DFT results

* monoclinic zirconium oxide (space group P2₁/c), zirconium self-interstitial: HSE (remark: further charges may be stable) E(4+/3+) - E_VBM 2.84 eV, E_CBM - E(4+/3+) 2.36 eV, E(3+/2+) - E_VBM 3.54 eV, E_CBM - E(3+/2+) 1.67 eV, E(2+/+) - E_VBM 4.01 eV, E_CBM - E(2+/+) 1.19 eV
* Ti₃NbN₄ (space group Pm3̄m), Mo in dilute solid solution: r²SCAN (remark: it replaces Nb; with a chemical potential of -1.65 eV for the replaced atom) ΔH_sol (elemental solute reference) 0.09 eV
* α-dibismuth trimolybdenum dodecaoxide, interstitial hydrogen: HSE E(+/0) - E_VBM 2.87 eV, E_CBM - E(+/0) 0.82 eV
* α-germanium, silicon–arsenic complex (Si_Ge–As_Ge): HSE complex binding energy (energy cost of separating the pair) for As_Ge⁺ + Si_Ge⁰ -> (As_Ge-Si_Ge)⁺ -0.01 eV